Simulation summary

According to DFT (r2SCAN), Ho2Nb3Si4(010) [Pnma] (remark: on (010), next to Ho, Nb and Si) has a r2SCAN N2(g) dissociative chemisorption barrier of 0.09 eV, a r²SCAN barrier height ΔE‡ for dissociating adsorbed N2 of 1.13 eV, a N2 dissociation TS energy (r2SCAN) of 0.094 eV and an E_ads(dissociated N2, adjacent fragments, r2SCAN) of -1.67 eV.
According to DFT (r2SCAN), Sc2RuZn3(10-11) [R-3m] (remark: on the second side of (10−11), with the saddle 0.87 eV below the gas) has a r2SCAN N2(g) dissociative chemisorption barrier of 0.00 eV.
At the DFT (r2SCAN) level, a (110) slab of khatyrkite (CuAl2) (remark: on the second side of (110), nearest to Al) shows a r2SCAN N2(g) dissociative chemisorption barrier of 0.98 eV and an E_ads(dissociated N2, adjacent fragments, r2SCAN) of -2.31 eV.
At the DFT (r2SCAN) level, HfCu4Al8(100) [I4/mmm] (remark: on the HfAl4 side of (100), nearest to Al and Hf) shows a r2SCAN N2(g) dissociative chemisorption barrier of 0.57 eV.
According to DFT (r2SCAN), Y6In3O2(001) [I4/mmm] (remark: on (001), next to In and Y) has a r2SCAN N2(g) dissociative chemisorption barrier of 0.35 eV and an E_ads(dissociated N2, adjacent fragments, r2SCAN) of -3.87 eV.
At the DFT (r2SCAN) level, CaPd4Si2(211) [P4_2/mnm] (remark: on (211), next to Ca, Pd and Si) shows a r2SCAN N2(g) dissociative chemisorption barrier of 2.05 eV, a r²SCAN barrier height ΔE‡ for dissociating adsorbed N2 of 2.32 eV, a N2 dissociation TS energy (r2SCAN) of 2.048 eV and an E_ads(dissociated N2, adjacent fragments, r2SCAN) of 0.18 eV.
According to DFT (r2SCAN), Hf3SnN2(10-10) [P6_3/mmc] (remark: on (10−10), next to Hf and Sn) has a r2SCAN N2(g) dissociative chemisorption barrier of 0.37 eV, a r²SCAN barrier height ΔE‡ for dissociating adsorbed N2 of 1.52 eV and a N2 dissociation TS energy (r2SCAN) of 0.37 eV.
At the DFT (r2SCAN) level, Co5Al6(0001) [P-3m1] (remark: on (0001), next to Al and Co) shows a r2SCAN N2(g) dissociative chemisorption barrier of 0.35 eV, a r²SCAN barrier height ΔE‡ for dissociating adsorbed N2 of 1.25 eV, a N2 dissociation TS energy (r2SCAN) of 0.30 eV and an E_ads(dissociated N2, adjacent fragments, r2SCAN) of -0.95 eV.
According to DFT (r2SCAN), Hf3O(11-23) [R-3c] (remark: on (11−23), with the saddle 3.61 eV below the gas) has a r2SCAN N2(g) dissociative chemisorption barrier of 0.00 eV.
According to DFT (r2SCAN), the (20-1) surface of Ca2ZnGa3 [Cm] (remark: on the CaGa side of (20−1), next to Ca and Ga) has a r2SCAN N2(g) dissociative chemisorption barrier of 1.44 eV, a r²SCAN barrier height ΔE‡ for dissociating adsorbed N2 of 1.72 eV, a N2 dissociation TS energy (r2SCAN) of 1.442 eV and an E_ads(dissociated N2, adjacent fragments, r2SCAN) of 0.16 eV.
At the DFT (r2SCAN) level, the (001) surface of Ca2InN [Cmcm] (remark: on (001), next to Ca, In and N) shows a r2SCAN N2(g) dissociative chemisorption barrier of 1.96 eV.
At the DFT (r2SCAN) level, Mn3Al(001) [I4/mmm] (remark: on the Mn side of (001), with the saddle 0.08 eV below the gas) shows a r2SCAN N2(g) dissociative chemisorption barrier of 0.00 eV.
At the DFT (r2SCAN) level, Th2CoC(010) [Cmcm] (remark: on the Th side of (010)) shows a r2SCAN N2(g) dissociative chemisorption barrier of 0.00 eV.
At the DFT (r2SCAN) level, NbGaGe(131) [Cmcm] (remark: on (131), next to Ge and Nb) shows a r2SCAN N2(g) dissociative chemisorption barrier of 1.10 eV, a r²SCAN barrier height ΔE‡ for dissociating adsorbed N2 of 1.98 eV and a N2 dissociation TS energy (r2SCAN) of 1.100 eV.
At the DFT (r2SCAN) level, Ta5Nb5Mo2(010) [C2/m] (remark: on (010), with the saddle 2.45 eV below the gas) shows a r2SCAN N2(g) dissociative chemisorption barrier of 0.00 eV.
According to DFT (r2SCAN), FeCo6Ga5(11-20) [P-3m1] (remark: on (11−20), next to Co, Fe and Ga) has a r2SCAN N2(g) dissociative chemisorption barrier of 2.01 eV, a r²SCAN barrier height ΔE‡ for dissociating adsorbed N2 of 2.62 eV and a N2 dissociation TS energy (r2SCAN) of 2.006 eV.
According to DFT (r2SCAN), ReGa2(001) [Fddd] (remark: on (001), next to Ga and Re) has a r2SCAN N2(g) dissociative chemisorption barrier of 1.06 eV, a r²SCAN barrier height ΔE‡ for dissociating adsorbed N2 of 2.11 eV, a N2 dissociation TS energy (r2SCAN) of 1.056 eV and an E_ads(dissociated N2, adjacent fragments, r2SCAN) of -0.91 eV.